rhombohedral Sb2AsTe in R-3m / DFT (r2SCAN) / ΔEf 0.1 eV per atom
tetragonal Y2Ir4InGe3 in P-4m2 / HSEsol / computed bandgap energy 0.0 eV
tetragonal GaAl4N2As3 in I-4m2 / MACE-MPA-0 (machine-learned potential) (remark: doubtful: it relaxed to a cell whose proportions differ from the given one's by over 8%; without LO-TO splitting) / highest Γ-point phonon frequency 519 cm^-1
monoclinic NbTaW4CN5 in Pm / hybrid DFT (HSE06) / V/N 10 Å3/atom
trigonal GeSb4S7 in P-3m1 / hybrid DFT (HSE06) / computed Eg^dir 0.783 eV / hole eff. mass (directional harmonic avg.) 0.496 m_0
monoclinic ordered CsI1.5Br0.5 in C2/m / PBEsol+D3(BJ) (remark: doubtful) / me* 0.83 m_0
orthorhombic CoPd3 in Pmmn, on the lattice of CoNi3 / DFT (r2SCAN) / computed bandgap energy 0.0 eV
Cd5OS4 in I-4m2 / DFT (PBEsol) / Debye temperature ΘD from the average sound velocity 212.0 K